{"formula": "MnRu₄CuGa₂", "sg": "P4/mmm, #123", "xc": "DFT-LDA", "net magnetization [μB/atom]": 0.3}
{"formula": "TaNb9", "sg": "P4/mmm", "case": "+1% biaxial strain in the (001) plane", "xc": "DFT (PBEsol)", "cell volume per atom [Å³ per atom]": 18}
{"formula": "CoCu2In4", "sg": "R-3m", "xc": "DFT (PBEsol)", "cell volume per atom [Å³ per atom]": 18}
{"formula": "HfZrTi₂Se₈", "case": "2D sheet, uniaxially strained in-plane by -0.5%, normal to a shortest lattice vector", "xc": "HSE06 hybrid DFT", "in-plane strain perpendicular to the loading direction [%]": 0.102}